Computed values

With transition-state theory on rev-vdW-DF2//r2SCAN+rVV10, we obtain for the reaction O-Ge(OMe)3* + H2O → O-Ge(OH)(OMe)2* + MeOH (co-reactant's ligand exchange; following O-H* + Ge(OMe)4 → O-Ge(OMe)3* + MeOH; the grafted Ge is bonded to one O of the surface) on OH-terminated α-cristobalite SiO2(101) with 4.9 OH nm⁻² as single silanols (simulation cell of area 1.63 nm²) (remark: r2SCAN+rVV10 missed its lab check on barriers; a higher saddle may lie on the way; the products lie above the transition state) a log10 k for the surface reaction of the adsorbed reactant (k in s⁻¹, 300 °C) of 5.9 and a log10 k for the surface reaction of the adsorbed reactant (k in s⁻¹, 400 °C) of 7.0.